Computed values

PtNiO2 (space group R-3m) / r2SCAN+U / interband imaginary permittivity ε″ at 3 eV: 4.7 / interband imaginary permittivity ε″ at 5 eV: 4.7
Zn2Cu2MgSr (space group P-3m1) / r2SCAN / interband imaginary permittivity ε″ at 0.5 eV: 19 / interband imaginary permittivity ε″ at 0.75 eV: 12 / interband imaginary permittivity ε″ at 1 eV: 22 / interband imaginary permittivity ε″ at 1.25 eV: 19 / interband imaginary permittivity ε″ at 1.5 eV: 18 / interband imaginary permittivity ε″ at 2 eV: 12
IrMn2Si (space group F-43m) / r2SCAN / interband imaginary permittivity ε″ at 3 eV: 16 / interband imaginary permittivity ε″ at 5 eV: 11
Al8Pd4Ca (space group I4/mmm) / r2SCAN / interband imaginary permittivity ε″ at 0.5 eV: 63 / interband imaginary permittivity ε″ at 0.75 eV: 41 / interband imaginary permittivity ε″ at 1 eV: 35 / interband imaginary permittivity ε″ at 1.25 eV: 37 / interband imaginary permittivity ε″ at 1.5 eV: 28 / interband imaginary permittivity ε″ at 2 eV: 14
Y2CuAu3Al4 (space group P-4m2) / r2SCAN / interband imaginary permittivity ε″ at 0.5 eV: 62 / interband imaginary permittivity ε″ at 0.75 eV: 39 / interband imaginary permittivity ε″ at 1 eV: 23 / interband imaginary permittivity ε″ at 1.25 eV: 20 / interband imaginary permittivity ε″ at 1.5 eV: 17 / interband imaginary permittivity ε″ at 2 eV: 8.1
ZnCu2Mg8 (space group Immm) / r2SCAN / interband imaginary permittivity ε″ at 3 eV: 6.0 / interband imaginary permittivity ε″ at 5 eV: 1.6
Sn3Mg2Sc (space group Cmmm) / r2SCAN / interband imaginary permittivity ε″ at 3 eV: 14 / interband imaginary permittivity ε″ at 5 eV: 5.8
Ag5Ga (space group C2/m) / r2SCAN / interband imaginary permittivity ε″ at 3 eV: 4.6 / interband imaginary permittivity ε″ at 5 eV: 3.6
Sc5CuIn4 (space group P4/mmm) / r2SCAN / interband imaginary permittivity ε″ at 3 eV: 12 / interband imaginary permittivity ε″ at 5 eV: 11
CaCuGe (space group P-6m2) / r2SCAN / interband imaginary permittivity ε″ at 3 eV: 9.2 / interband imaginary permittivity ε″ at 5 eV: 6.8
AlNiTi (space group P-62m) / r2SCAN / interband imaginary permittivity ε″ at 0.5 eV: 20 / interband imaginary permittivity ε″ at 0.75 eV: 44 / interband imaginary permittivity ε″ at 1 eV: 38 / interband imaginary permittivity ε″ at 1.25 eV: 38 / interband imaginary permittivity ε″ at 1.5 eV: 39 / interband imaginary permittivity ε″ at 2 eV: 26
Th3CmO8 (space group R-3m) / r2SCAN / interband imaginary permittivity ε″ at 0.5 eV: 0.49 / interband imaginary permittivity ε″ at 0.75 eV: 0.24 / interband imaginary permittivity ε″ at 1 eV: 0.52 / interband imaginary permittivity ε″ at 1.25 eV: 0.76 / interband imaginary permittivity ε″ at 1.5 eV: 1.2 / interband imaginary permittivity ε″ at 2 eV: 1.1
Cr5B2P (space group I4/mcm) / r2SCAN / interband imaginary permittivity ε″ at 3 eV: 17 / interband imaginary permittivity ε″ at 5 eV: 11
TiMnPtGa (space group F-43m) / r2SCAN / interband imaginary permittivity ε″ at 3 eV: 14 / interband imaginary permittivity ε″ at 5 eV: 11
SrPt3As (space group P4mm) / r2SCAN / interband imaginary permittivity ε″ at 3 eV: 9.7 / interband imaginary permittivity ε″ at 5 eV: 5.7
MgAg2Cd (space group Fm-3m) / r2SCAN / interband imaginary permittivity ε″ at 0.5 eV: 32 / interband imaginary permittivity ε″ at 0.75 eV: 6.6 / interband imaginary permittivity ε″ at 1 eV: 2.5 / interband imaginary permittivity ε″ at 1.25 eV: 1.3 / interband imaginary permittivity ε″ at 1.5 eV: 0.76 / interband imaginary permittivity ε″ at 2 eV: 3.8